DFT results

* CuUNS [P4/nmm]: r2SCAN calculated density 9.29 g/cc, ΔE vs. competing phases 49 meV per atom, cohesive energy 5.52 eV per atom, DOS(E_F) 0.33 per eV per atom
* Y5NiGa2 [Fmmm]: r2SCAN calculated density 5.38 g/cc, cohesive energy 4.33 eV per atom
* Pd₂AgGa [Cmcm, No. 63]: r2SCAN calculated density 10.67 g/cc, ΔE vs. competing phases 47 meV per atom, cohesive energy 3.91 eV per atom, DOS(E_F) 0.28 per eV per atom
* Na3Li2Co3N3 [P-62m]: r2SCAN calculated density 3.19 g/cc, cohesive energy 3.39 eV per atom
* LaBiTiO6 [P312]: PBE calculated density 6.18 g/cc, ΔE vs. competing phases 63 meV per atom, cohesive energy 5.73 eV per atom
* nickel manganite [Fdd2, No. 43]: r2SCAN+U+rVV10 calculated density 5.20 g/cc, ΔE vs. competing phases 70 meV per atom
* Bi2MnAlO6 [Pc]: r2SCAN+U+rVV10 calculated density 8.43 g/cc, ΔE vs. competing phases 35 meV per atom
* NdCo₂Ge₂ [I4/mmm, No. 139]: r2SCAN calculated density 8.13 g/cc, ΔE vs. competing phases -36 meV per atom, DOS(E_F) 0.54 per eV per atom